First-principles data

PBEsol on r²SCAN+rVV10 geometries run on perovskite BaTiO3 with 1 Mg and 1 W both substituting for Ti per 8 formula units, lowest arrangement found, stress-free, space group Cm, pseudocubic axes a ≤ b ≤ c (remark: not checked against measurements) finished: average tungsten Born charge along a = 8.71 e, mean Born charge of tungsten in the b direction = 8.71 e, Born effective charge along c averaged over all W ions = 6.38 e, average magnesium Born charge along a = 2.79 e, mean Born charge of magnesium in the b direction = 2.79 e, Born effective charge along c averaged over all Mg ions = 2.85 e